Cu2Sb3 (space group R-3c) / OFR2 / density of states within about 0.2 eV of the Fermi energy 0.365 states/eV per atom
Y2FeGa6, (111) film, about 15 Å thick (on the ordered crystal's own axes), with Zn for the outermost Ga / SOGGA / density of states within about 0.2 eV of the Fermi energy 0.639 states/eV per atom / electron spin polarization in an energy window around E_F -2.10 % / max. atomic spin moment m_s 1.955 Bohr magnetons
Mn3Nb2Ti (110) (space group P4/mmm), 4.2-Å-thick slab / PBEsol / density of states within about 0.2 eV of the Fermi energy 1.376 states/eV per atom / max. atomic spin moment m_s 1.714 Bohr magnetons
Nb4CrN5 (space group I4/m), (100) surface, 3.4 Å film / r2SCAN / density of states within about 0.2 eV of the Fermi energy 0.409 states/eV per atom / electron spin polarization in an energy window around E_F -27.84 %
PdAu4In, (100) film, about 9 Å thick (on the ordered crystal's own axes), with Cu for the outermost Au / MGGAC (remark: doubtful) / density of states within about 0.2 eV of the Fermi energy 0.462 states/eV per atom
Ta3Mo4 (space group R-3m), (0001) surface, 13.0 Å film / r2SCAN / density of states within about 0.2 eV of the Fermi energy 0.707 states/eV per atom
Mg3Y2Au4 (space group P-3m1) / optB88-vdW / density of states within about 0.2 eV of the Fermi energy 0.549 states/eV per atom
TiNbMo (space group P3m1), (11-20) surface, 11.2 Å film / r²SCAN+D3(BJ)-ATM+SOC / density of states within about 0.2 eV of the Fermi energy 1.131 states/eV per atom
Zr2WGe2 (space group P4/mbm), (100) surface, 10.2 Å film / BLYP / density of states within about 0.2 eV of the Fermi energy 0.812 states/eV per atom
Cr3N2, (0001) film, thickness ≈ 7 Å, C substituted for the outermost N / PBEsol / density of states within about 0.2 eV of the Fermi energy 1.015 states/eV per atom
NbIr2Cu, (100) film, about 8 Å thick ({110} on the underlying tetragonal axes), with Pd for the outermost Cu / PBEsol (remark: doubtful) / density of states within about 0.2 eV of the Fermi energy 0.768 states/eV per atom
Ag3PtMg2O6, (010) film, ~14 Å thick ({11-20} of the parent hexagonal lattice), outermost Mg replaced by Ca / r2SCAN / density of states within about 0.2 eV of the Fermi energy 0.548 states/eV per atom
FeCo3Ga2 (space group P4/mmm) / PBEsol / density of states within about 0.2 eV of the Fermi energy 0.462 states/eV per atom / electron spin polarization in an energy window around E_F 14.41 % / VRH shear modulus G 85.10 GPa / E_VRH 224.2 GPa / second-order elastic constant C11 264.3 GPa / second-order elastic constant C12 180.4 GPa
Ir2CoPt (space group P4mm), (110) surface, 3.8 Å film / vdW-DF-C09 / density of states within about 0.2 eV of the Fermi energy 1.617 states/eV per atom / electron spin polarization in an energy window around E_F -18.39 % / max. atomic spin moment m_s 1.580 Bohr magnetons
CoTeI (space group Pmmn), sheet, thickness of 2 layers / rVV10 / density of states within about 0.2 eV of the Fermi energy 0.494 states/eV per atom
Au2PdTi (space group Pmmn) / PBEsol / density of states within about 0.2 eV of the Fermi energy 0.605 states/eV per atom
Al3PtCo2Zr3 (10-10) (space group P-62m), 12.0-Å-thick slab / rVV10 / density of states within about 0.2 eV of the Fermi energy 0.784 states/eV per atom
CaCu2Si (space group R-3m) / LDA / density of states within about 0.2 eV of the Fermi energy 0.337 states/eV per atom / average electron speed at the Fermi level 6.880 10⁵ m/s
Sn2Ni (100) (space group Pnma), 10.1-Å-thick slab / PBEsol / density of states within about 0.2 eV of the Fermi energy 0.668 states/eV per atom
AgCu9 (space group C2/m), (100) surface, 8.1 Å film / r2SCAN (remark: doubtful) / density of states within about 0.2 eV of the Fermi energy 0.359 states/eV per atom
BaNi3 (space group P63/mmc) / vdW-DF3-opt2 / density of states within about 0.2 eV of the Fermi energy 0.951 states/eV per atom
GaIrRuCr (110) (space group F-43m), 10.5-Å-thick slab / LDA (remark: not the ground state) / density of states within about 0.2 eV of the Fermi energy 1.087 states/eV per atom / electron spin polarization in an energy window around E_F 51.87 % / max. atomic spin moment m_s 1.914 Bohr magnetons
W4B3 (110) (space group C2/m), 11.8-Å-thick slab / PBEsol / density of states within about 0.2 eV of the Fermi energy 0.483 states/eV per atom
Ta2WAl (space group P4/mmm), (110) surface, 7.0 Å film / PBEsol / density of states within about 0.2 eV of the Fermi energy 0.718 states/eV per atom
HgPdLa (10-10) (space group P-62m), 13.4-Å-thick slab / rev-vdW-DF2 / density of states within about 0.2 eV of the Fermi energy 0.763 states/eV per atom
MoW2TaP4 (space group P-6m2) / optB88-vdW / density of states within about 0.2 eV of the Fermi energy 0.415 states/eV per atom
TaRh2Ni (space group I4/mmm) / LDA (VWN) / density of states within about 0.2 eV of the Fermi energy 1.021 states/eV per atom / average electron speed at the Fermi level 3.101 10⁵ m/s
Ru2CaC2 (100) (space group I4/mmm), 5.7-Å-thick slab / r2SCAN / density of states within about 0.2 eV of the Fermi energy 0.466 states/eV per atom
Rh2Cr, (001) film, thickness ≈ 11 Å, V substituted for the outermost Cr / r2SCAN / density of states within about 0.2 eV of the Fermi energy 0.814 states/eV per atom
BiIrY (10-10) (space group P-62m), 6.6-Å-thick slab / vdW-DF-cx / density of states within about 0.2 eV of the Fermi energy 0.697 states/eV per atom
ZnTi (101) (space group P4/mmm), 18.0-Å-thick slab / LDA (VWN) / density of states within about 0.2 eV of the Fermi energy 1.228 states/eV per atom
Al3CuAg3 (110) (space group I4mm), 4.2-Å-thick slab / PBEsol (remark: doubtful) / density of states within about 0.2 eV of the Fermi energy 0.302 states/eV per atom